BeZnTe2 (Pmc2_1, no. 26) by PBEsol → hole effective mass (harmonic mean over directions) 0.320 m_e, arithmetic mean of the Voigt and Reuss shear moduli 30.59 GPa, Hill-averaged Young's modulus 77.42 GPa, ΔE (vs. P-4m2 phase) -1.88 meV per atom, Hill-averaged Poisson ratio 0.266
SrCaLi2P2 (P-3m1, no. 164) by PBEsol → hole effective mass (harmonic mean over directions) 0.246 m_e, arithmetic mean of the Voigt and Reuss shear moduli 40.28 GPa, Hill-averaged Young's modulus 95.33 GPa, c11 116.8 GPa, c12 23.11 GPa
Al2InB2As5 (Cm, no. 8) by LDA (remark: doubtful: the gap is so narrow that the bands may be inverted) → hole effective mass (harmonic mean over directions) 0.299 m_e
Mg3BN3 (magnesium boron nitride) (P6_3/m, no. 176) by PBEsol → hole effective mass (harmonic mean over directions) 1.955 m_e, arithmetic mean of the Voigt and Reuss shear moduli 91.95 GPa, Hill-averaged Young's modulus 226.1 GPa, ΔE (vs. P63/mmc phase) -31.48 meV per atom, Hill-averaged Poisson ratio 0.230
RbLiZnO2 (C2/m, no. 12) by r2SCAN → hole effective mass (harmonic mean over directions) 1.538 m_e
Ge5SSe2Te2 (R3m, no. 160) by PBEsol → hole effective mass (harmonic mean over directions) 0.112 m_e
NaLaRuH6 (F-43m, no. 216) by PBEsol → hole effective mass (harmonic mean over directions) 2.798 m_e, arithmetic mean of the Voigt and Reuss shear moduli 36.13 GPa, Hill-averaged Young's modulus 90.90 GPa, c11 114.4 GPa, c12 36.70 GPa
Cs3RbTeHI (I4mm, no. 107) by PBEsol → hole effective mass (harmonic mean over directions) 2.292 m_e, arithmetic mean of the Voigt and Reuss shear moduli 5.15 GPa, Hill-averaged Young's modulus 13.36 GPa, c11 17.97 GPa, c12 3.98 GPa, c13 8.69 GPa
BaSn2Te3 (P-3m1) by rev-vdW-DF2 → hole effective mass (harmonic mean over directions) 0.221 m_e
SnGe3SeTe3 (Pm, no. 6) by r2SCAN+rVV10 → hole effective mass (harmonic mean over directions) 0.230 m_e
Na2ZnSnS4 (I-42m, no. 121) by PBEsol → hole effective mass (harmonic mean over directions) 1.555 m_e, arithmetic mean of the Voigt and Reuss shear moduli 7.89 GPa, Hill-averaged Young's modulus 22.21 GPa, c11 46.10 GPa, c12 41.69 GPa
Cs4Cu3AgPo4 (I-42m, no. 121) by r2SCAN+D3(BJ)-ATM (remark: doubtful) → hole effective mass (harmonic mean over directions) 0.472 m_e